First-principles data

When LaPdGa (No. 62) is calculated with r²SCAN, the theoretical density is 8.03 g/cm^3, the formation energy ΔEcp relative to the most competing phases is -27 meV atom⁻¹, the crystal binding energy relative to isolated atoms is 4.51 eV atom⁻¹ and the density of states at the Fermi level is 0.45 per eV per atom. When Mo3Se4S2 (No. 63) is calculated with r²SCAN, the theoretical density is 5.90 g/cm^3, the formation energy ΔEcp relative to the most competing phases is -3 meV atom⁻¹ and the crystal binding energy relative to isolated atoms is 4.48 eV atom⁻¹. When Rb3AlF6 (No. 225) is calculated with DD-r²SCANH with spin-orbit coupling, the smallest vertical gap relative to the band gap Eg, both from DD-r2SCANH is 0.00 eV. When ScMoO4 (I41/a) is calculated with r²SCAN, the maximum atomic magnetic moment μ_max is 0.45 μB, the spontaneous magnetization is 0.00 T and the ferromagnetic stabilization energy relative to the lowest competing magnetic order is -3 meV per magnetic atom. We ran an optimally tuned hybrid (PBE-based) on KLaS2 (R-3m) and found that its tuned SR EXX fraction is 32.5 % and its ⟨r²⟩ − ⟨r⟩² of the Wannier function used for tuning is 2.39 Å². We ran r²SCAN on ScTi6Ge (P-6m2) and found that its net spin moment is 0.0 μB/atom. We ran optB86b-vdW on LiSnN (No. 186) and found that its theoretical density is 5.11 g/cm^3 and its formation energy ΔEcp relative to the most competing phases is 31 meV atom⁻¹. We ran PBE on rubidium orthoborate (No. 167) and found that its net spin moment is 0.0 μB/atom. When KNpO3 (Pm-3m) is calculated with r²SCAN, the theoretical density is 6.87 g/cm^3, the formation energy ΔEcp relative to the most competing phases is 40 meV atom⁻¹ and the crystal binding energy relative to isolated atoms is 5.72 eV atom⁻¹. We ran r²SCAN on PdAs2 (Pnnm) and found that its theoretical density is 7.53 g/cm^3, its formation energy ΔEcp relative to the most competing phases is 23 meV atom⁻¹, its crystal binding energy relative to isolated atoms is 3.60 eV atom⁻¹ and its density of states at the Fermi level is 0.26 per eV per atom. When PdAs2 (pyrite, Pa-3) is measured, the density is 7.935 g/cm³ (298 K). When AgV2S4 (I41/amd) is calculated with r²SCAN, the atomic volume is 19 A^3/atom. We ran r²SCAN+D4 on WTeS (No. 160) and found that its atomic volume is 21 A^3/atom. We ran r²SCAN on copper metaphosphate (No. 15) and found that its ΔEf is -2.0 eV atom⁻¹. When NaCrCl3 (No. 9) is calculated with r²SCAN+U, the calculated energy gap is 0.9 eV. When Cu3MoO6 (No. 2) is calculated with HSE06, the calculated min. direct gap is 2.02 eV. When NpPd2Sb2 (No. 139) is calculated with PBE, the maximum atomic magnetic moment μ_max is 4.02 μB, the spontaneous magnetization is 0.00 T, the spin polarization ratio at the Fermi energy (absolute value) is 0.0 % and the ferromagnetic stabilization energy relative to the lowest competing magnetic order is -7 meV per magnetic atom.